Simulation summary

Compound & System & Method & Remark & Result \\
\hline
gas-phase reaction MoBr4 → MoBr3 + Br & - & r2SCAN+rVV10//PBE0-D3(BJ) & not checked against measurements & ΔH$_{r}$(T = 298 K) 306.4 kJ/mol \\
amorphous Al2SiO5 & reaction Si-O + HF → Si-F + H-O of one molecule with one Si-O bond, at one 1.58 Å bond picked for a low transition state, with the attacked Si bonded to 4 O, and the leaving O to 1 Si and 1 Al at an angle of 142° to the bond & PBE0-D3(BJ) on r2SCAN+rVV10 geometries & a learned potential made the glass; the highest of 4 saddles; the H passes by way of another atom; the attacked bond doesn't fully break & calculated HOMO–LUMO gap of the transition-state cell at Γ 6.41 eV \\